Computed values

With PET-OMat-S (machine-learned potential), we obtain for Al2GaSb3 (P3m1) (P3m1 ordering, 33% unlike pairs) a relative energy E_rel (reference: P63mc ordering) of -0.142 meV/atom.